Computed values

When KCr2O4 [P2/m] is calculated with r²SCAN+U, the resistivity–mean free path product along the worst axis is 731 ×10⁻¹⁶ Ω m² and the current spin polarization is 100 %.
We ran r²SCAN+rVV10 on Pt2Te3 [No. 166] and found that its resistivity–mean free path product along the worst axis is 63.5 ×10⁻¹⁶ Ω m².
We ran r²SCAN+rVV10 on In8Bi3 [C2/m] and found that its resistivity–mean free path product along the worst axis is 12.2 ×10⁻¹⁶ Ω m².
We ran r²SCAN on RhCr2N [No. 160] and found that its resistivity–mean free path product along the worst axis is 33.5 ×10⁻¹⁶ Ω m².
We ran r²SCAN on Ag3PdTi8 [No. 123] and found that its resistivity–mean free path product along the worst axis is 18.3 ×10⁻¹⁶ Ω m².
We ran r²SCAN on CuMg2 [No. 140] and found that its resistivity–mean free path product along the worst axis is 11.4 ×10⁻¹⁶ Ω m².
We ran r²SCAN on NbSc5N6 [No. 12] and found that its resistivity–mean free path product along the worst axis is 16.4 ×10⁻¹⁶ Ω m².
We ran r²SCAN on Ti2Mo6Al [C2/m] and found that its resistivity–mean free path product along the worst axis is 19.4 ×10⁻¹⁶ Ω m².